DFT results

formula; space group; system; method; remark; result
cluster of 2 Ir atoms on Cu(111); -; most stable isomer lying flat on the surface; r²SCAN+rVV10; -; "shortest Ir-Ir distance within the cluster 2.36 Å; shortest distance to a surface Cu atom 2.41 Å; net Bader charge on the cluster -0.58 e; net Hirshfeld spin moment on the cluster 2.6 μB; adhesion energy against the free cluster frozen in this shape (positive if bound) 6.31 eV"
InGaZnO4; P2/m; Li-H pair (Li(Zn)–H(i)), Ga and Zn ordered in rows, charge +1, spin 1/2, about C1 symmetry, nucleus: H with 1 O at 0.99 Å and 1 Li at 1.82 Å, part of the defect, 3.1 Å from the atom with the most spin; PBEsol on HSE06 geometries; -; "isotropic ¹H hyperfine coupling a -0.20 MHz; axial ¹H hyperfine coupling b (A∥ = a + 2b) 1.17 MHz; net spin on the atom (in its Voronoi cell) 0.000 electrons"
P-doped 2H-WS2 (P63/mmc) with 1.56% of S sites substituted (5.7×10²⁰ cm⁻³); -; bulk layered host at its undoped r2SCAN+rVV10 lattice constants, regularly spaced neutral dopants, without spin-orbit effects; HSE06 on r²SCAN+rVV10 geometries; not checked against measurements; "band velocity relative to the undoped band's (corrected for the array's band folding, at the Fermi surface) 0.98; spectral weight kept by the unfolded band (at the Fermi surface) 80 %; share of the band on P (at the Fermi surface) 5.4 %; share of the band on the replaced atom before doping (at the Fermi surface) 0.5 %"
a-InGaZnO (In:Ga:Zn = 3:1:1); -; "O atom (bonded to 1 In and 2 Ga; 3.69 Å from the defect) at interstitial H (charge +1; as a hydroxyl; nearest metals Zn at 2.4 Å, In at 2.6 Å, Ga at 2.7 Å, In at 3.1 Å and In at 3.1 Å)"; HSE06 on r²SCAN geometries; "such values missed their lab check; a learned potential made the glass"; quadrupole coupling C_Q of ¹⁷O 5.37 MHz
copper substituting for a single silicon atom 3.5 Å beneath the nickel-terminated (100) surface of delta-Ni2Si; -; axis convention b < a < c; r²SCAN+rVV10 on rescaled rev-vdW-DF2 geometries; "the same calculation in rev-vdW-DF2 missed its lab check on pure metals; the clean slab may be magnetic"; substitution energy (Cu taken from solid Cu, Si returned to solid Si) 1.81 eV
coincidence interface of Cu(111) with β-Si3N4(0001); -; coincidence-site match of 9:1 surface cells, θ = 0°, Si3N4 strain -0.3%, -0.3%; RPBE; "not checked against measurements; an idealized interface"; work of cleaving inside the Cu, leaving its interfacial layer attached 1.88 J/m²
reaction Co(iPr-amd)2* + O* → Co(iPr-amd)* + CH3CH(CH3)NC(CH3)(O)NCH(CH3)CH3* on Co(0001); -; iPr-amd: N,N'-diisopropylacetamidinate; optB88-vdW//rev-vdW-DF2; "the same calculation in rev-vdW-DF2 missed its lab check; the barrier may be far too high, as the path may not begin at the reactant's lowest pose; only an estimate, as no saddle converged"; activation barrier from the separately adsorbed reactants 3.11 eV
a-SiO2 surface at a coverage of 4.1 OH/nm²; -; "band of the Si-O stretch of OH bonded to Si (mixed with the motion of the slab's own bonds; bend of OH bonded to Si; the higher in wavenumber of 2 such; one mode per cell) at the reacting site after the step O-H* + O-SiH3* → (O)2SiH2* + H2 (earlier: SiH3(NiPr2) binds at O-H and loses NiPr2 as HNiPr2), 1.5 nm² supercell"; rev-vdW-DF2; "one small patch, and a learned potential made the glass; the product may have lower forms"; mean length of the stretching bonds 1.619 Å